Calculated properties

Hf2Si2O5N2 glass, one Ar atom, at the bottleneck of one simulation cell, centered 1.04 Å from the nearest atom of the unperturbed glass, shortest guest–host contact Ar···O 2.51 Å
functional: rev-vdW-DF2 on r²SCAN+rVV10 geometries
remark: not checked against measurements; a learned potential made the glass; bonds of the glass change; what the saddle joins is unconfirmed; the top is approximate, as no saddle converged
permeation energy barrier ΔE_perm (top of the easiest pathway through the glass, with the free gas as zero): 4.61 eV
activation energy for diffusion, from the most stable site to the top of the easiest path through the glass: 4.89 eV

uncovered (110) face of tungsten, band of the antisymmetric C-H stretch of CH3 bonded to C (the lower in wavenumber of 2 such; 2 modes per cell) at the reacting site after the step Ru(dmbd)(CO)3 → Ru(dmbd)(CO)2* + CO* (dmbd = 2,3-dimethylbutadiene), in-plane cell area of 1.1 nm²
functional: PBEsol
remark: the product may have lower forms
average length of the stretching bonds: 1.106 angstrom

AlN (P63mc), Cd on Al's site at the threading mixed (a+c) dislocation, Burgers vector 1/3⟨11-23⟩, line along [0001], glide plane (1-100), lowest core structure found, one defect per 10.0 Å of line
functional: dielectric-dependent r²SCAN hybrid on r²SCAN geometries
remark: the same calculation in r2SCAN missed its lab check in Si; may not be converged with the cell's size
defect–dislocation binding energy for q = -1, positive for attraction: 2.35 eV

Ge dangling bond backed by two Si and one Ge near the interface of SiO2 on relaxed Si0.5Ge0.5(001), 0.5 Å into the Si0.5Ge0.5 from interface 2, total charge 0, reaction: Ge-H + H2O → Ge-OH + H2
functional: HISS
remark: one path at one site in one model; the products have a lower arrangement; not checked against measurements
reverse energy barrier: 1.26 eV
ΔE_rxn: 1.17 eV

perovskite cell of 8 SrTiO3 units with co-substitution of 1 Sr by Na and 1 Ti by Ta, one quasirandom arrangement, vanishing stress tensor, sp. gr. Cm
functional: LDA
remark: not checked against measurements; its symmetry isn't settled
computed bandgap energy: 1.99 eV

surface of dried amorphous SiO2, with exposed Si atoms under strain and 1.4 free OH per square nanometre, C atom (bonded to 3 H and O; C-O 1.44 Å; one of 2 alike) of intact adsorbed SiPh(OMe)3, adsorbate coverage of 0.69 per nm²
functional: r²SCAN ΔSCF on r²SCAN+rVV10 geometries
remark: its lab check passed, but had no case like this; one small patch, and a learned potential made the glass; the surface is metastable, as it has a lower form; at best metastable, as a reacted form is lower
C 1s BE (vs. E_vac of the adsorbate-free surface, one-point calibration to experiment): 292.31 eV

4H-SiC (P63mc), Na on C's site, 4H polytype, hexagonal (h) C site, charge +3, Na relaxed off the site, like an interstitial beside a vacancy
functional: PBEsol (partly with r²SCAN force constants) + T-matrix
remark: not checked against measurements; the defect's scattering is probably a little low; a charged defect's resonance can depend on the cell's size; from a small supercell, whose images affect the defect strongly; rough, as a distortion around the defect is nearly unstable
f_res,min from the phonon scattering phase shifts, sharp or broad resonance: 3.0 THz

In2O3 in the amorphous phase, In atom (with a share of the trapped electrons; neighbours O at 2.10, 2.16, 2.16 and 2.58 Å; nearest metal In at 2.75 Å; 3.05 Å from the defect) at interstitial H (charge -1; as a hydroxyl; nearest metals In at 2.6 Å, In at 2.7 Å, In at 2.7 Å, In at 2.9 Å and In at 2.9 Å)
functional: r²SCAN ΔSCF
remark: not checked against measurements; a learned potential made the glass; metals trap two of the electrons, and in HSE06 such forms are almost never as stable as charge +1; includes a lasting rearrangement of the glass; without the cell's charged background, about 0.2 eV higher per unit of positive charge
In 3d XPS binding energy shift vs. the mean over In atoms in the defect-free film: -0.34 eV

wet-etch reaction in which aqueous OH⁻ breaks the Si-Si bond of silicon modeled as a Si(OH)3-SiH2F cluster, 3 added explicit waters, c(etchant) = 1 mol/L, along the associative path
functional: r²SCAN-D4/SMD//B3LYP-D4
remark: this method missed its lab check; the change with temperature is unreliable
log10(k_Eyring/s⁻¹) per bond at 80 °C with 1 mol/L etchant: 5.0

aqueous cleavage of the Si-O bond of Si(OSiH3)2(O⁻)-OSiH3 (a cluster model of SiO2 in an alkali) by H3PO4, 3 added explicit waters, c(etchant) = 1 mol/L, along the associative path
functional: B3LYP-D4/C-PCM
remark: this method missed its lab check
ΔG at 25 °C from the lower to the upper of the two points defining the ωB97M-V barrier: 61.3 kJ/mol

amorphous In-Ga oxide (In:Ga = 3:1), In atom (bonded to 5 O; 2.61 Å from the defect) at an O vacancy (charge +2; the missing O was bonded to 3 In and 1 Ga; nearest metals In at 2.0 Å, In at 2.0 Å, Ga at 2.2 Å, In at 2.6 Å and Ga at 3.7 Å)
functional: HSE06 on r²SCAN geometries
remark: such values missed their lab check, which had only other elements; a learned potential made the glass
quadrupole coupling constant C_Q of ¹¹⁵In: -159 MHz

amorphous indium gallium zinc oxide with an atomic ratio of In:Ga:Zn = 2:1:3, O atom (bonded to 1 In, 1 Ga and 2 Zn; 3.46 Å from the defect) at interstitial H (charge -1; as H on metal; nearest metals Zn at 1.6 Å, Zn at 1.7 Å, Zn at 2.8 Å, Zn at 2.8 Å and Ga at 3.0 Å)
functional: r²SCAN
remark: not checked against measurements; a learned potential made the glass; usually not the lowest form at this charge; without the cell's charged background, about 0.2 eV higher per unit of positive charge; with the core hole its sign may differ
initial-state O 1s core-level binding energy shift relative to the O average in the defect-free film: 0.23 eV
initial-state O 1s core-level binding energy shift relative to the same atom in the defect-free structure: -0.33 eV